Task: estimate the LDA result for monoclinic Rb₂GeSe₃ (C2/m).
Answer: average electron effective mass 0.88 m₀

Task: estimate the PBEsol result for tetragonal lutetium tantalate (LuTaO₄) (P-4m2) (remark: doubtful).
Answer: average electron effective mass 0.65 m₀

Task: estimate the PBEsol+D3(BJ) result for rhombohedral Al₂AsSb (R3m).
Answer: average electron effective mass 0.11 m₀

Q: What does r2SCAN give for orthorhombic HfZr₂TiO₈ (Cmm2) ((001) biaxial strain, ε_∥ = -4.5%, ε_⊥ = 0) (remark: doubtful)?
A: The average electron effective mass is 1.32 m₀.

Task: estimate the PBE result for monoclinic Mg₂GaAl₃O₈ (C2/m) ((100) biaxial strain, ε_∥ = -2.4%, ε_⊥ = 0).
Answer: average electron effective mass 0.35 m₀

Task: estimate the LDA result for dreyerite (BVO) (uniaxial strain ∥ [110]: +1.2%).
Answer: average electron effective mass 1.10 m₀

Task: estimate the PBEsol result for a two-dimensional crystal of Bi₅SbTe₉ (strained -0.5% along both in-plane axes).
Answer: average electron effective mass 0.09 m₀

Task: estimate the PBEsol result for rhombohedral K₅CuSb₂ (R-3m) ((0001) biaxial strain, ε = +1.2%).
Answer: average electron effective mass 0.19 m₀